DFT results

## SiOCH model surface of methylated a-SiO₂ (2.8 Si-CH₃/nm², 1.4 OH/nm²), reaction C7H5O2* + H* → C6H6 + CO2* at a full inhibitor layer of benzoic acid (bound by PhCOOH + OH* → C7H5O2* + H2O; 0.7 per nm²), 1.45 nm² cell
ωB97M-V//r²SCAN+rVV10 results
remark: r2SCAN+rVV10 missed its lab check on layers' densities and losses; one patch of a glass that a learned potential made; the slab may have a lower form
reaction energy with products at infinite separation: 2.46 eV

## OH-terminated hexagonal La₂O₃(0001) at a coverage of 10.0 OH nm⁻², reaction O-H* + MoCl5 → O-MoCl4* + HCl at a full inhibitor layer of aniline (bound by aniline + OH* → C6H6N* + H2O; 3.3 per nm²), 1.20 nm² cell
rev-vdW-DF2//r²SCAN+rVV10 results
remark: not checked against measurements; a surface atom is drawn up, over an unknown barrier; other bonds change too; the reference layer relaxed to a lower form; the slab has a lower form; the surface has many forms, and lower ones may exist
reaction energy to the fully separated products, referenced to the separated reactants: -0.23 eV

## clean copper (111) surface, reaction HfCp(NMe2)3 → C11H22HfN3* + H* (by C-H scission; HfCp(NMe2)3 = (cyclopentadienyl)tris(dimethylamido)hafnium) at a full inhibitor layer of thiophene (bound by thiophene → C4H3S* + ½ H2; 4.7 per nm²), 1.48 nm² cell
r²SCAN+rVV10 results
remark: not checked against measurements; a product has no bond to the surface, and might desorb
ΔE_rxn (separated reactants → adsorbed products): 0.72 eV

## amorphous Si3N4 with 4.3 NH2 and 4.3 NH per nm², reaction N-H* + Mn(EtCp)2 → N-Mn(EtCp)* + EtCpH (Mn(EtCp)2 = bis(ethylcyclopentadienyl)manganese), 1.16 nm² cell
rev-vdW-DF2//r²SCAN+rVV10 results
remark: not checked against measurements; its edge-sharing tetrahedra may be unusually reactive; one patch of a glass that a learned potential made; the gas's spin state is unsure; the slab has a lower form
ΔE_rxn (separated reactants → adsorbed products): -1.02 eV
reaction energy to the fully separated products, referenced to the separated reactants: -0.29 eV

## Mo(110), with half a layer of O in threefold hollows (2×1), reaction [C6H5N]H* + Hf(NMe2)4 → [C6H5N]Hf(NMe2)3* + HNMe2 (Hf(NMe2)4 = tetrakis(dimethylamido)hafnium) at a full inhibitor layer of aniline (bound by aniline → C6H6N* + ½ H2; 3.9 per nm²), less one molecule per cell,, 1.82 nm² cell
r²SCAN+rVV10 results
remark: not checked against measurements
ΔE_rxn (separated reactants → adsorbed products): 0.52 eV
reaction energy to the fully separated products, referenced to the separated reactants: 0.85 eV

## Si0.5Ge0.5(100)-(2×1), with one H on each dimer atom, reaction MoOCl4 → MoOCl3* + Cl* (opening one of the surface's Si-Ge bonds), 1.22 nm² cell
rev-vdW-DF2//r²SCAN+rVV10 results
remark: not checked against measurements; one random arrangement of the alloy; other bonds change too
ΔE_rxn (separated reactants → adsorbed products): -0.71 eV

## clean tungsten (110) surface, reaction WF6 → WF5* + F* at a full inhibitor layer of bis(dimethylamino)dimethylsilane (bound by SiMe2(NMe2)2 → SiC4H12N* + C2H6N*; 1.3 per nm²), less one molecule per cell,, 1.48 nm² cell
r²SCAN+rVV10 results
remark: not checked against measurements; other bonds change too
ΔE_rxn (separated reactants → adsorbed products): -4.53 eV

## O-covered TiN(111) (1 ML O in the sites the next N layer would occupy), 1/3 of the O carrying H, reaction O-H* + WCl5 → O-WCl4* + HCl, 0.93 nm² cell
rev-vdW-DF2//r²SCAN+rVV10 results
remark: not checked against measurements; other bonds change too
ΔE_rxn (separated reactants → adsorbed products): -0.42 eV
reaction energy to the fully separated products, referenced to the separated reactants: -0.31 eV
reaction energy for desorption of the gaseous product: 0.11 eV

## amorphous MoO3 with 4.1 OH per nm² (a model of molybdenum's native oxide), reaction Mo(PhEt)2 → C16H19Mo* + H* (by C-H scission; Mo(PhEt)2 = bis(ethylbenzene)molybdenum), 1.46 nm² cell
optB88-vdW//r²SCAN+rVV10 results
remark: not checked against measurements; one patch of a glass that a learned potential made
ΔE_rxn (separated reactants → adsorbed products): -1.11 eV

## clean platinum (111) surface, reaction MoO2(acac)2 → MoO(acac)2* + O* (MoO2(acac)2 = bis(acetylacetonato)dioxomolybdenum), 1.67 nm² cell
rev-vdW-DF2//r²SCAN+rVV10 results
remark: not checked against measurements; its electronic state is in doubt
ΔE_rxn (separated reactants → adsorbed products): -1.17 eV

## a-HfO₂ with 6.7 F/nm², reaction HfCl4 → HfCl4* (between the inhibitors) at a full inhibitor layer of aniline (bound by aniline → aniline*; 3.3 per nm²), less one molecule per cell,, 1.19 nm² cell
optB88-vdW//r²SCAN+rVV10 results
remark: not checked against measurements; one patch of a glass that a learned potential made; the slab has a lower form
ΔE_rxn (separated reactants → adsorbed products): -1.73 eV

## amorphous Al2O3 with 7.2 OH per nm², reaction MoCl5 → MoCl4* + Cl* at a full inhibitor layer of phenylphosphonic acid (bound by PhPO3H2 + OH* → PC6H6O3* + H2O; 3.6 per nm²), 1.11 nm² cell
HSE06-D3(BJ)//r²SCAN+rVV10 results
remark: not checked against measurements; one patch of a glass that a learned potential made; the slab has a lower form
ΔE_rxn (separated reactants → adsorbed products): 0.75 eV